First-principles data

formula & symmetry & system & theory & remark & result \\
\hline
Ca3YV4O12 & Pm & - & r²SCAN & - & mean atomic volume 10.8 Å³ per atom \\
HgSnSe & Cmme & (111) surface, outermost layer a half-occupied layer of Hg, subsurface Sn & r2SCAN+rVV10 & - & direction-averaged surface stress (tensile positive) 0.1 N/m \\
Ba2MnS3 & Pnma & (101) surface, ending in Ba over 2 S and BaS, from the bulk band edges & r2SCAN+rVV10 & - & ionization potential (IP) 3.16 eV \\
monoclinic HfO2 & P2_1/c & interstitial N adjacent to a Nb substitutional on Hf & HSE06 & Nb_Hf–N_i(-2) can rearrange into a lower defect; Nb_Hf–N_i can rearrange into a lower defect & metastable trap level Et − Ev (-/2-) 2.79 eV; metastable trap depth Ec − Et (-/2-) 2.89 eV \\
MgSnN2 & Pna2_1 & (010) surface, outermost layer MgSnN2, subsurface MgSnN2, pattern: 1 of 2 that end so, from the bulk band edges & HSE06 & - & E_vac − E_CBM 3.76 eV \\
PdSe & P4_2/mbc & I substitutional on Se, 16i position, fractional coordinates 0.11, 0.82, 0.22 & r2SCAN with HSE06 band edges & further charges may be stable & trap level Et − Ev (+/0) 0.91 eV; donor ionization energy (+/0) 0.01 eV \\
Y2(CN2)3 & R-3c & (11-20) surface, outermost layer CN4, subsurface 2 C & r²SCAN & - & outward displacement of the outermost C atoms relative to the slab centre -0.02 Å \\
ZnC4N2S4O8F12 & P2_1/c & (100) surface, outermost layer F, subsurface F, from the bulk band edges & r2SCAN+rVV10 & - & ionization potential (IP) 8.50 eV \\